DFT results

crystal, theory, remark, result
reaction Si2H6* → SiH3SiH2* + H* on Si-terminated ZrSi2(021) (axes c < a < b), r2SCAN+rVV10//rev-vdW-DF2, the same calculation in rev-vdW-DF2 missed its lab check; a pose with a barely broken bond is lower, activation barrier from the adsorbed reactant 0.10 eV
Si3H8 adsorbed on Si-terminated IrSi(011) (axes b < a < c), optB88-vdW//rev-vdW-DF2, "the same calculation in rev-vdW-DF2 missed its lab check; some starts fell apart, so it may be short-lived", adsorption energy (negative if bound) -0.63 eV; formation energy (against SiH4(g) and H2(g)) -0.43 eV